First-principles data

According to PET-OMat-S (machine-learned potential), neutral H_{i} in CHfNZr (R3m) (28-atom supercell, referenced to the pure elements) has a formation energy E_f of 1.18 eV.

According to MACE-MPA-0+D3(BJ) (machine-learned potential), neutral Va_{Se} (site 2 of 4) in indium gallium selenide (InGa3Se4) (P3m1) (32-atom supercell, referenced to the pure elements) has a formation energy E_f of 3.00 eV.

According to SCAN, neutral B_{i} in AsSiTa (P4/nmm) (referenced to the elemental phases, 24 atoms per supercell, biaxial ε_∥ = +1% in (001)) (remark: doubtful: it includes the strain energy of another functional's geometry) has a formation energy E_f of 2.56 eV.

At the r2SCAN+D3(BJ)-ATM level, neutral B_{i} in copper hydride (Cu2H) (C2/m) (H-rich limit, 36-atom supercell) (remark: doubtful: it includes the strain energy of another functional's geometry) shows a formation energy E_f of 1.99 eV.

At the PBE+D3(BJ) level, a neutral S vacancy (site 1 of 4) in W3MoS4Te4 (Pm) (24-atom cell, from the pure elements) shows a formation energy E_f of 2.66 eV.

According to DFT-LDA, a neutral Sc vacancy in ScAgSn (P31m) (27-atom cell, from the pure elements) (remark: doubtful: it includes the strain energy of another functional's geometry) has a formation energy E_f of 2.90 eV.

At the DFT (PBE) level, neutral Va_{Al} in WAlBi intermetallic (I4mm) (27-atom supercell, referenced to the pure elements) shows a formation energy E_f of 0.94 eV.

According to DFT-LDA, neutral Va_{Mo} (next to 6 S) in MoSSe (P-6m2) (24-atom supercell, referenced to the pure elements) (remark: doubtful: it includes the strain energy of another functional's geometry) has a formation energy E_f of 7.03 eV.

According to DFT (PBE), a neutral S vacancy (5-fold site) in BaTiS3 (Pm) (30-atom cell, from the pure elements) has a formation energy E_f of 0.85 eV.

At the DFT (PBE) level, neutral Va_{O} (next to 1 Ge and 2 Si) in GeO4Si (Cmmm) (24-atom supercell, referenced to the pure elements) shows a formation energy E_f of 4.36 eV.

According to DFT (PBEsol), neutral Va_{Si} (site 3 of 3) in C5Si3Ti2 (R3m) (40-atom supercell, referenced to the pure elements) (remark: doubtful: the cell, or its vacuum, may be too small for this result) has a formation energy E_f of 5.53 eV.

At the r2SCAN meta-GGA level, neutral Sb_{Ga} in Al2GaP2Sb (P3m1) (24-atom supercell, referenced to the pure elements) (remark: doubtful: it includes the strain energy of another functional's geometry) shows a formation energy E_f of 2.66 eV.

According to PET-OMAD-S (machine-learned potential), neutral Sn_{Cd} in cadmium tin telluride (CdSn2Te3) (P-3m1) (24-atom supercell, referenced to the pure elements) has a formation energy E_f of 0.00 eV.

At the DFT (PBEsol) level, neutral Va_{Si} (site 8 of 8) in CSi4 (Cm) (Si-rich limit, 30-atom supercell) shows a formation energy E_f of 0.91 eV.

According to DFT (PBE), neutral O_{i} in molybdenum tungsten sulfide (MoWS4) (P-6m2) (24-atom supercell, referenced to the pure elements) (remark: doubtful: it includes the strain energy of another functional's geometry) has a formation energy E_f of 2.05 eV.

According to SevenNet-0 (machine-learned potential), a neutral N vacancy in Si2N2O (Cmc21) (30-atom cell, from the pure elements) has a formation energy E_f of 5.20 eV.

At the PW91 level, neutral C_{i} in CuAl7 intermetallic (P2/m) (Al-rich limit, 32-atom supercell) (remark: doubtful: it includes the strain energy of another functional's geometry) shows a formation energy E_f of 1.47 eV.

At the revPBE level, neutral Va_{Sc} (site 2 of 2) in scandium indium gallium nitride (Sc4InGaN6) (C2/m) (24-atom supercell, referenced to the pure elements) (remark: doubtful: it includes the strain energy of another functional's geometry) shows a formation energy E_f of 8.97 eV.

At the DFT (PBEsol) level, neutral Va_{C} (site 1 of 2) in C3Ge2Si5 (C2) (30-atom supercell, referenced to the pure elements) shows a formation energy E_f of 2.15 eV.

At the SevenNet-l3i5 (machine-learned potential) level, neutral Va_{Zr} in zirconium titanium sulfide (ZrTiS4) (P-3m1) (24-atom supercell, referenced to the pure elements) (remark: doubtful: it includes the strain energy of another functional's geometry) shows a formation energy E_f of 8.18 eV.

At the MACE-MPA-0 (machine-learned potential) level, neutral Va_{Al} in Al2AsSb (P-4m2) (32-atom supercell, referenced to the pure elements) shows a formation energy E_f of 1.96 eV.

Measurements on Si (Fd-3m) find a vacancy formation energy of 3.6 eV (EPR). According to DFT (PBE), neutral Va_{Si} in Si (Ia-3) (32-atom supercell, referenced to the pure elements) has a formation energy E_f of 1.89 eV.

At the DFT-LDA level, neutral As_{i} in AsSe3Tl3 (R3m) (28-atom supercell, referenced to the pure elements) (remark: doubtful: it includes the strain energy of another functional's geometry) shows a formation energy E_f of 0.83 eV.

According to MACE-MPA-0 (machine-learned potential), neutral Va_{In} in luzonite-type As4GaIn3 (P-43m) (32-atom supercell, referenced to the pure elements) has a formation energy E_f of 1.87 eV.

At the PET-OMat-S (machine-learned potential) level, a neutral H interstitial in Pb2Ge5Si5 (P3m1) (36-atom cell, from the pure elements) shows a formation energy E_f of 0.70 eV.

According to DFT-LDA, neutral Va_{P} in P (Cmce) (24-atom supercell, referenced to the pure elements) (remark: doubtful: it includes the strain energy of another functional's geometry) has a formation energy E_f of 1.59 eV.

According to DFT (PBEsol), neutral Va_{Nb} (site 5 of 5) in C2N4Nb5Ta (P1) (24-atom supercell, referenced to the pure elements) has a formation energy E_f of 3.69 eV.

According to DFT (PBE), neutral Nb_{i} in C4NbSi3 (P3m1) (32-atom supercell, referenced to the pure elements) has a formation energy E_f of 4.50 eV.

At the RPBE level, neutral Mg_{Zr} in magnesium zirconium titanium sulfide (Mg2ZrTiS6) (R3) (40-atom supercell, referenced to the pure elements) (remark: doubtful: it includes the strain energy of another functional's geometry) shows a formation energy E_f of 3.81 eV.

At the DFT (PBE) level, neutral O_{i} in As2In4NP (P1) (32-atom supercell, referenced to the pure elements) shows a formation energy E_f of -1.56 eV.

According to r2SCAN meta-GGA, neutral Va_{C} (next to 4 Mo and 2 W) in tungsten molybdenum carbide (WMoC) (I-4m2) (30-atom supercell, referenced to the pure elements) has a formation energy E_f of 0.79 eV.

According to r2SCAN meta-GGA, a neutral Al-on-Cu antisite in LuCu4Al8 (Immm) (26-atom cell, from the pure elements) (remark: doubtful: it includes the strain energy of another functional's geometry) has a formation energy E_f of 1.27 eV.